{"formula": "monoclinic InGa3O6", "sg": "No. 8", "experiment": "(In0.25Ga0.75)2O3 (alloy): band gap 4.55 eV (PLD film)", "xc": "HSE06", "calculated band gap [eV]": 3.4}
{"formula": "Ag3BiSb2S6", "sg": "P-1", "xc": "HSE06", "calculated band gap [eV]": 1.9}
{"formula": "Zn2InO2(PO4)", "sg": "C2/c", "xc": "HSE06", "calculated band gap [eV]": 4.1}
{"formula": "α-Tb2Si2O7", "xc": "HSE06", "remark": "4f levels left out", "calculated band gap [eV]": 6.5}
{"formula": "monoclinic RhV2Se4", "sg": "No. 12", "xc": "HSE06", "calculated band gap [eV]": 0.0}
{"formula": "orthorhombic Li2CuRuF8", "sg": "No. 65", "xc": "HSE06", "calculated band gap [eV]": 2.8}
{"formula": "triclinic Cu2PuCl8", "sg": "No. 2", "xc": "HSE06", "calculated band gap [eV]": 2.2}
{"formula": "monoclinic CaN2", "sg": "No. 15", "xc": "HSE06", "calculated band gap [eV]": 0.0}